{"formula": "Nb2Ni3S8", "sg": "Pbam", "xc": "DFT (r2SCAN)", "main component Vzz of the EFG tensor at Nb [×10²¹ V/m²]": -6.89, "ηQ(Nb)": 0.42, "Nb quadrupolar coupling constant CQ (absolute value) [MHz]": 53.3, "highest NQR transition frequency for Nb [MHz]": 8.75}
{"formula": "Au3InSn", "sg": "P21/m, #11", "xc": "DFT (r2SCAN)", "main component Vzz of the EFG tensor at In [×10²¹ V/m²]": -6.53, "ηQ(In)": 0.60, "In quadrupolar coupling constant CQ (absolute value) [MHz]": 122, "highest NQR transition frequency for In [MHz]": 19.7, "main component Vzz of the EFG tensor at Sn [×10²¹ V/m²]": -13.5, "ηQ(Sn)": 0.97}
{"formula": "La4AgTe2Se", "sg": "P2/m, #10", "xc": "r2SCAN+rVV10", "main component Vzz of the EFG tensor at Ag [×10²¹ V/m²]": -7.77, "ηQ(Ag)": 0.42, "main component Vzz of the EFG tensor at Se [×10²¹ V/m²]": -1.05, "ηQ(Se)": 0.78}
{"formula": "C12H11ClFeO", "sg": "P21", "xc": "r2SCAN+rVV10", "main component Vzz of the EFG tensor at Cl [×10²¹ V/m²]": 35.7, "ηQ(Cl)": 0.01, "Cl quadrupolar coupling constant CQ (absolute value) [MHz]": 70.5, "highest NQR transition frequency for Cl [MHz]": 35.2}
{"formula": "Fe2PdPt3", "sg": "Fddd, #70", "xc": "DFT (r2SCAN)", "main component Vzz of the EFG tensor at Fe [×10²¹ V/m²]": 1.01, "ηQ(Fe)": 0.36, "main component Vzz of the EFG tensor at Pd [×10²¹ V/m²]": -3.65, "ηQ(Pd)": 0.70, "Pd quadrupolar coupling constant CQ (absolute value) [MHz]": 58.3, "highest NQR transition frequency for Pd [MHz]": 16.2}
{"formula": "La6InBi", "sg": "P4/mmm, #123", "xc": "DFT (r2SCAN)", "main component Vzz of the EFG tensor at In [×10²¹ V/m²]": -2.00, "ηQ(In)": 0.00, "In quadrupolar coupling constant CQ (absolute value) [MHz]": 37.3, "highest NQR transition frequency for In [MHz]": 6.22, "main component Vzz of the EFG tensor at Bi [×10²¹ V/m²]": -2.41, "ηQ(Bi)": 0.00}
{"formula": "ordered ScTe0.5Se0.375S0.125", "sg": "R-3m, #166", "xc": "DFT (r2SCAN)", "main component Vzz of the EFG tensor at Se [×10²¹ V/m²]": -3.17, "ηQ(Se)": 0.55, "main component Vzz of the EFG tensor at S [×10²¹ V/m²]": -0.68, "ηQ(S)": 0.00, "S quadrupolar coupling constant CQ (absolute value) [MHz]": 1.15, "highest NQR transition frequency for S [MHz]": 0.573}
{"formula": "AgSeS", "sg": "R3m, #160", "xc": "DFT (r2SCAN)", "main component Vzz of the EFG tensor at Se [×10²¹ V/m²]": 40.4, "ηQ(Se)": 0.00, "main component Vzz of the EFG tensor at S [×10²¹ V/m²]": 16.4, "ηQ(S)": 0.00, "S quadrupolar coupling constant CQ (absolute value) [MHz]": 27.6, "highest NQR transition frequency for S [MHz]": 13.8}
{"formula": "Cu2CdSnTe4", "sg": "I-42m", "xc": "r2SCAN+rVV10", "main component Vzz of the EFG tensor at Sn [×10²¹ V/m²]": -1.04, "ηQ(Sn)": 0.00, "main component Vzz of the EFG tensor at Te [×10²¹ V/m²]": 37.8, "ηQ(Te)": 0.34}
{"formula": "Cs2GeTe2S", "sg": "C2/m, #12", "xc": "r2SCAN+rVV10", "main component Vzz of the EFG tensor at Ge [×10²¹ V/m²]": -7.31, "ηQ(Ge)": 0.85, "Ge quadrupolar coupling constant CQ (absolute value) [MHz]": 34.7, "highest NQR transition frequency for Ge [MHz]": 5.43, "main component Vzz of the EFG tensor at S [×10²¹ V/m²]": -15.3, "ηQ(S)": 0.46}
{"formula": "Fr2ZnF6", "sg": "Fm-3m", "xc": "DFT (r2SCAN)", "main component Vzz of the EFG tensor at Fr [×10²¹ V/m²]": 0.006, "ηQ(Fr)": 0.00, "main component Vzz of the EFG tensor at Zn [×10²¹ V/m²]": 0.00, "main component Vzz of the EFG tensor at F [×10²¹ V/m²]": 20.9, "ηQ(F)": 0.00}
{"formula": "ZrRhCu2", "sg": "I4/mmm", "xc": "DFT (r2SCAN)", "main component Vzz of the EFG tensor at Cu [×10²¹ V/m²]": -1.66, "ηQ(Cu)": 0.00, "Cu quadrupolar coupling constant CQ (absolute value) [MHz]": 8.82, "highest NQR transition frequency for Cu [MHz]": 4.41}